{"formula": "AlNiPtTi", "sg": "F4̄3m", "xc": "r2SCAN meta-GGA", "computed electronic band gap E_g with SOC included [eV]": 0.00}
{"formula": "Sb₃SnZn₂", "sg": "Cc", "xc": "r²SCAN+rVV10", "computed electronic band gap E_g with SOC included [eV]": 0.00}
{"formula": "Ag₂Mg₆Pt", "sg": "P3̄m1", "xc": "r2SCAN meta-GGA", "computed electronic band gap E_g with SOC included [eV]": 0.00}
{"formula": "Li4Ni3Cr3Te2O16", "sg": "Cm", "xc": "r²SCAN+U", "computed electronic band gap E_g with SOC included [eV]": 0.00}
{"formula": "SrThCu2Ge2", "sg": "P-3m1", "xc": "HSE06 hybrid DFT", "computed electronic band gap E_g with SOC included [eV]": 0.00}
{"formula": "CuPaRbTe₄", "sg": "P2₁/m", "xc": "HSE06 hybrid DFT", "computed electronic band gap E_g with SOC included [eV]": 0.00}
{"formula": "Y2Cu3AuGe4", "sg": "P-4m2", "xc": "r2SCAN meta-GGA", "computed electronic band gap E_g with SOC included [eV]": 0.00}
{"formula": "MnS₆Sb₂Tl₂", "sg": "C2/m", "xc": "r²SCAN+rVV10", "computed electronic band gap E_g with SOC included [eV]": 0.00}
{"formula": "Pd₄Sc₅Sn", "sg": "P4/mmm", "xc": "r2SCAN meta-GGA", "computed electronic band gap E_g with SOC included [eV]": 0.00}
{"formula": "AlP₂Pd₇Te₂", "sg": "I4/mmm", "xc": "r2SCAN meta-GGA", "computed electronic band gap E_g with SOC included [eV]": 0.00}
{"formula": "PtSe₂Ti₆", "sg": "P6̄2m", "xc": "r2SCAN meta-GGA", "computed electronic band gap E_g with SOC included [eV]": 0.00}
{"formula": "CuIrSr", "sg": "Imma", "xc": "r2SCAN meta-GGA", "computed electronic band gap E_g with SOC included [eV]": 0.00}
{"formula": "Al₂CrW", "sg": "F4̄3m", "xc": "r2SCAN meta-GGA", "computed electronic band gap E_g with SOC included [eV]": 0.00}
{"formula": "Sr2Mg3Bi4", "sg": "Cmce", "xc": "HSE06 hybrid DFT", "computed electronic band gap E_g with SOC included [eV]": 0.00}
{"formula": "Au₄SbY", "sg": "F4̄3m", "xc": "r2SCAN meta-GGA", "computed electronic band gap E_g with SOC included [eV]": 0.00}
{"formula": "CaCo₄Sb₁₂", "sg": "Im3̄", "xc": "r2SCAN meta-GGA", "computed electronic band gap E_g with SOC included [eV]": 0.00}
{"formula": "Sc₃Te₄", "sg": "Pbam", "xc": "HSE06 hybrid DFT", "computed electronic band gap E_g with SOC included [eV]": 0.00}
{"formula": "PdPu", "sg": "Pnma", "xc": "r2SCAN meta-GGA", "computed electronic band gap E_g with SOC included [eV]": 0.00}
{"formula": "Hf4ZrN6", "sg": "Cmcm", "xc": "r2SCAN meta-GGA", "computed electronic band gap E_g with SOC included [eV]": 0.00}
{"formula": "AuCuSe₂", "sg": "C2/m", "xc": "HSE06 hybrid DFT", "computed electronic band gap E_g with SOC included [eV]": 0.00}
{"formula": "S₂SbY₃", "sg": "P3̄m1", "xc": "HSE06 hybrid DFT", "computed electronic band gap E_g with SOC included [eV]": 0.00}
{"formula": "OSc₄Sn", "sg": "C2/c", "xc": "r2SCAN meta-GGA", "computed electronic band gap E_g with SOC included [eV]": 0.00}
{"formula": "Ce₃N₂Te₂", "sg": "C2/m", "xc": "r2SCAN meta-GGA", "computed electronic band gap E_g with SOC included [eV]": 0.00}
{"formula": "Cl₁₀IrY₆", "sg": "P1̄", "xc": "r²SCAN+rVV10", "computed electronic band gap E_g with SOC included [eV]": 0.00}
{"formula": "Rb3U3TiS8", "sg": "R-3m", "xc": "r²SCAN+rVV10", "computed electronic band gap E_g with SOC included [eV]": 0.00}
{"formula": "Ba₄P₄Ta", "sg": "P4₂/nmc", "xc": "r²SCAN+rVV10", "computed electronic band gap E_g with SOC included [eV]": 0.00}
{"formula": "Cs2Sc2Sb2S", "sg": "I4/mmm", "xc": "HSE06 hybrid DFT", "computed electronic band gap E_g with SOC included [eV]": 0.00}
{"formula": "Ca₂Pt₂Y₃", "sg": "C2/m", "xc": "r2SCAN meta-GGA", "computed electronic band gap E_g with SOC included [eV]": 0.00}
{"formula": "NiP₈Ta", "sg": "P3̄1c", "xc": "HSE06 hybrid DFT", "computed electronic band gap E_g with SOC included [eV]": 0.00}
{"formula": "Au₂CaGe₂", "sg": "I4/mmm", "xc": "r2SCAN meta-GGA", "computed electronic band gap E_g with SOC included [eV]": 0.00}
{"formula": "Cu₂Sn₃", "sg": "P6₃/mmc", "xc": "r2SCAN meta-GGA", "computed electronic band gap E_g with SOC included [eV]": 0.00}
{"formula": "AlIr₅Zr₂", "sg": "Pbam", "xc": "r2SCAN meta-GGA", "computed electronic band gap E_g with SOC included [eV]": 0.00}